DFT results

| Crystal | Functional | Valence-band offset (CaMg2N2 minus HfO2) [eV] | Conduction-band offset (CaMg2N2 minus HfO2) [eV] |
|---|---|---|---|
| P-3m1 CaMg2N2(0001) on Fm-3m HfO2(111) | r2SCAN+rVV10 with HSE06 band edges | 3.00 | 0.871 |